Computed values

Compound & Theory & Work of separation per unit area [J/m^2] & Shortest interatomic distance across the interface [angstrom] & Φ(TiN) − Φ(WC) [eV] \\
\hline
Fm-3m TiN(100) on P-6m2 WC(11-20), fit 4 & r2SCAN+rVV10 & 2.44 & 2.02 & -1.99 \\